formula	space group	theory	result
defect chalcopyrite HgGa₂Te₄	I4̄	r2SCAN+rVV10	effective hole mass parallel to the ab plane 0.44 m_0; hole mass parallel to the c-axis 0.51 m_0
MgHg2Se3	Imm2	r2SCAN+rVV10	effective mass of holes in the a direction 0.29 m_0; hole mass parallel to the c-axis 0.93 m_0; mh* along b 2.3 m_0
Sr2CrZrO6	I4/m	r2SCAN+U	effective hole mass parallel to the ab plane 6.5 m_0; hole mass parallel to the c-axis 3.2 m_0
Na2U3S8	C2/m	r2SCAN+rVV10	mh* along b 0.37 m_0; valence-band hole effective mass at an angle of 11° to c 33 m_0
C₇H₆S₅	P1̄	r2SCAN+rVV10	hole effective mass at 9° from the b axis 2.5 m_0; effective mass of holes in a direction inclined at 27° to [101] 4.3 m_0; effective mass of holes in a direction inclined at 15° to [101̄] 16 m_0
AgInZrSe3	P21/m	r2SCAN+rVV10	hole mass parallel to the c-axis 0.29 m_0; mh* along b 0.48 m_0; effective hole mass mh along the reciprocal axis a* 0.62 m_0
LiNbO₂	R3m	r2SCAN	effective hole mass parallel to the ab plane 0.58 m_0; hole mass parallel to the c-axis 1.4 m_0
KCa₂AcSe₄	P2/m	r2SCAN+rVV10	effective hole mass mh parallel to [101] 0.49 m_0; mh* along b 1.4 m_0; effective hole mass mh parallel to [101̄] 1.7 m_0
C₁₈H₁₇NO₄	P2₁	r2SCAN+rVV10	effective mass of holes in the a direction 3.5 m_0; mh* along b 10 m_0
ZnV₂O₆	Pbcn	r2SCAN	effective mass of holes in the a direction 3.0 m_0; hole mass parallel to the c-axis 3.4 m_0; mh* along b 7.9 m_0
CaAcAl₃O₇	P2₁	r2SCAN	effective mass of holes at 20° to the a-axis 6.0 m_0; valence-band hole effective mass at an angle of 20° to the reciprocal axis c* 9.2 m_0; mh* along b 11 m_0
KZn₄(BO₃)₃	P2/c	r2SCAN	hole effective mass at 2° from the a* axis 2.3 m_0; mh* along b 3.9 m_0; valence-band hole effective mass at an angle of 2° to c 19 m_0